Simulation summary

crystal & case & functional & remark & upper bound on log10(k∞/s⁻¹) at 200 °C & upper bound on log10(k∞/s⁻¹) at 300 °C & upper bound on log10(k∞/s⁻¹) at 400 °C \\
\hline
gas-phase reaction CrCp(CO)2(NO) → CrCp(CO)2 + NO & - & a collision-limit estimate on PBE0-D3(BJ) & not checked against measurements & -6.7 & -2.1 & 1.1 \\
gas-phase reaction AlBr3(NH2Me) → AlBr3 + MeNH2 & - & a collision-limit estimate on PBE0-D3(BJ) & not checked against measurements & -0.6 & 2.7 & 5.0 \\
gas-phase reaction SiH3(hfac) → SiH3 + hfac & hfac: hexafluoroacetylacetonato & a collision-limit estimate on PBE0-D3(BJ) & not checked against measurements & -23.3 & -15.8 & -10.6 \\
the gas-phase reaction Hf(iBu)4 → Hf(iBu)3 + iBu & - & a collision-limit estimate on ωB97M(2)//PBE0-D3(BJ) & not checked against measurements & -16.2 & -9.7 & -5.1 \\
gas-phase reaction MnBr(CO)5 → Mn(CO)5 + Br & - & a collision-limit estimate on r²SCAN-D4//PBE0-D3(BJ) & not checked against measurements & -11.1 & -6.2 & -2.7 \\
gas-phase reaction PbCl2 → PbCl + Cl & - & a collision-limit estimate on CCSD(T)//PBE0-D3(BJ) & not checked against measurements; spin-orbit coupling is treated only roughly & -19.5 & -13.3 & -9.0 \\
the gas-phase reaction PdCl2(cod) → PdCl2 + cod & cod: 1,5-cyclooctadiene & a collision-limit estimate on r²SCAN-D4//PBE0-D3(BJ) & not checked against measurements; spin-orbit coupling is treated only roughly; the program warned about an electronic state & -11.5 & -6.1 & -2.3 \\
the gas-phase reaction LaCp2(OtBu) → LaCp2 + OtBu & - & a collision-limit estimate on PBE0-D3(BJ) & not checked against measurements & -32.9 & -24.0 & -17.8 \\